{"formula": "TiAl3-type Pd3In", "sg": "I4/mmm", "xc": "r²SCAN", "reflectance at 450 nm [%]": 57, "reflectance at 550 nm [%]": 62, "reflectance at 633 nm [%]": 63, "reflectance at 650 nm [%]": 63}
{"formula": "NiPtBi4", "sg": "P21/c", "xc": "r²SCAN+rVV10", "reflectance at 450 nm [%]": 66, "reflectance at 550 nm [%]": 67, "reflectance at 633 nm [%]": 68, "reflectance at 650 nm [%]": 68}
{"formula": "La5RuSn2", "sg": "Pbam", "xc": "r²SCAN", "reflectance at 450 nm [%]": 51, "reflectance at 550 nm [%]": 48, "reflectance at 633 nm [%]": 48, "reflectance at 650 nm [%]": 48}
{"formula": "La4MgRu", "sg": "F-43m", "xc": "r²SCAN", "reflectance at 450 nm [%]": 58, "reflectance at 550 nm [%]": 61, "reflectance at 633 nm [%]": 64, "reflectance at 650 nm [%]": 64}